DFT results

- Rb2MnI6 in Fm-3m, no. 225: DFT-r2SCAN E_f -1.19 eV/atom
- TiTa2NiSi4 in Pmm2, no. 25: DFT-PBEsol lowest ω_opt(Γ) (< 0 if imaginary) 85.30 1/cm
- MoPtGe in Pnma, no. 62: DFT-r2SCAN electronic density of states near the Fermi level (within about 0.4 eV) 0.669 states/eV per atom, modulus of rigidity (Hill average) 76.38 GPa, aggregate Young's modulus Y (VRH) 206.0 GPa, VRH Poisson's ratio 0.349, longitudinal acoustic velocity (polycrystalline average) 4.986 km s⁻¹, transverse elastic wave velocity in the polycrystal 2.402 km s⁻¹
- Hf4S6SeTe in P3m1: r²SCAN+rVV10 E_f -1.72 eV/atom
- YAgTe2 in C2/m, no. 12: DFT-r2SCAN volume 31.2 Å^3/atom
- CaAl2SnO6 in P-3m1, no. 164: r²SCAN+D3(BJ) bulk elastic modulus 179 GPa
- Mo3MnIn2C2 in P3m1, no. 156: DFT-PBEsol volume 13.8 Å^3/atom
- S in C2/c, +0.75% biaxial strain in the (100) plane: MS0 theoretical smallest direct gap 2.982 eV
- Ba2InSbO6 in P4/mmm, no. 123: DFT-r2SCAN conduction-band effective mass 0.25 m0
- Y2Ag5Si2 in P4/mmm, no. 123: DFT-PBEsol (remark: without LO-TO splitting) highest-frequency Γ mode without LO–TO splitting 443 1/cm
- Cd3In2Al in Cmmm, no. 65, -3.6% biaxial strain parallel to (001), zero out-of-plane strain: DFT-PBEsol electronic density of states near the Fermi level (within about 0.2 eV) 0.357 states/eV per atom, mean in-plane stress (negative in compression) -5.288 GPa
- ZnHgV2O7 in C2/m, no. 12, C2 ordered phase, 67% dissimilar pairs: DFT-PBEsol (remark: doubtful: two programs disagree under PBEsol) conduction-band effective mass 2.03 m0
- PrRhSi in P4/nmm, no. 129: DFT-HSE06 electronic density of states near the Fermi level (within about 0.2 eV) 0.465 states/eV per atom, spin polarisation of the electronic states near the Fermi level 68.08 %, maximum local spin moment 2.089 μB
- Sc8In2AlGa in Imm2, no. 44, +4.5% biaxial strain parallel to (100), zero out-of-plane strain: DFT-HSE06 electronic density of states near the Fermi level (within about 0.4 eV) 0.890 states/eV per atom
- Ni4SnSb in P4mm: DFT-r2SCAN electronic density of states near the Fermi level (within about 0.2 eV) 0.690 states/eV per atom, modulus of rigidity (Hill average) 50.56 GPa, aggregate Young's modulus Y (VRH) 136.1 GPa, elastic tensor component C11 194.7 GPa, elastic tensor component C12 108.2 GPa, elastic tensor component C13 118.7 GPa
- Cd3HgS2Te2 in R3m, no. 160: HISS+SOC conduction-band effective mass 0.11 m0
- Cs2SiF2Br2Cl2 in Fmmm: DFT-r2SCAN (remark: doubtful) direction-averaged hole mass mh (harmonic mean) 1.520 m0
- α-cristobalite SiO2 in P41212, +3% shear strain between [001] and [110]: rMS-RPBEl direction-averaged hole mass mh (harmonic mean) 1.666 m0, energy relative to the unstrained structure 3.402 meV atom⁻¹, τ 2.320 GPa
- Cd2InSbO6 in R3, no. 146: DFT-HSE06 volume 12.6 Å^3/atom
- Au7Ge in Fm-3m, no. 225: DFT-HSE06 (remark: doubtful) electronic density of states near the Fermi level (within about 0.2 eV) 0.287 states/eV per atom
- MnFeSe2 in P-4m2, no. 115, +3% uniaxial deformation along [001]: r²SCAN+D3(BJ) volume 18.9 Å^3/atom
- ZrPt3 in Pm-3m, on the lattice of LaPt3: DFT-r2SCAN electronic density of states near the Fermi level (within about 0.2 eV) 0.262 states/eV per atom, mean Fermi velocity ⟨vF⟩ 2.737 10⁵ m/s
- FePd4Ni4 in C2/m, no. 12: SevenNet-l3i5 (machine-learned potential) (remark: without LO-TO splitting) highest-frequency Γ mode without LO–TO splitting 245 1/cm
- YAu2Ga2 in P4/nmm, no. 129, at the lattice parameters of YCu2Ga2: DFT-PBEsol (remark: doubtful) electronic density of states near the Fermi level (within about 0.2 eV) 0.420 states/eV per atom